Formula  Space group  System  Functional  Remark  Energy of substitution [eV]
Ti2MoC2Si  P3m1  Ga substituting for Si (6-fold site), 1/8 substitution  PBEsol  doubtful: the cells may differ in a second way, such as a distortion that only some of them made, so their differences needn't come from the stated change  0.07
HfTi4N5  I4/mmm  Zr substituting for Hf, 1/5 substitution  PBEsol  -  0.12
CeIrAlH2  P63/mmc  N substituting for H, 1/12 substitution  r²SCAN  doubtful: it includes the strain energy of another functional's geometry  -0.70
Ba4Zn3Ge  Pmm2  Sn substituting for Ge, 1/4 substitution  PET-MAD-S 1.6 (machine-learned potential)  -  -0.23
orthorhombic AgCNS  Pnnm  V substituting for Ag, 1 in 8  PET-OMat-S (machine-learned potential)  -  -0.14
PdAu3In  C2/c  Cd substituting for In, 1/6 substitution  SevenNet-l3i5 (machine-learned potential)  -  0.13
Zr2TiMoC4  P-1  P substituting for C (next to 2 Mo, 1 Ti and 3 Zr), 1/16 substitution  PBEsol  -  0.35
Ba3In2O6  I4/mmm  Zr substituting for In, 1/6 substitution  MACE-MPA-0+D3(BJ) (machine-learned potential)  -  -5.29
TaCo2Al  Fm-3m  As substituting for Co, 1/16 substitution  PBEsol  -  2.10
β′-Mg9Si5  -  Ag substituting for Mg (4-fold site), 1/18 substitution  PBEsol  -  0.27
Zr4MnRh3  P4/mmm  Hf substituting for Zr (8-fold site), 1/16 substitution  MACE-MPA-0 (machine-learned potential)  -  -0.27
wurtzite InAs  -  Si substituting for In, 1/18 substitution  MACE-MPA-0 (machine-learned potential)  -  1.09